DFT results

When the (100) surface of orthorhombic LuFeO3 [Pnma] (5.5 Å film) is calculated with DFT-r2SCAN, the net spin moment is 1.0 Bohr magnetons per atom.

We ran rev-vdW-DF2 on a 2D sheet of ordered WS1.5Te0.5 [C2/m, #12] (1 layer) (remark: doubtful) and found that its average electron effective mass is 0.49 m_0.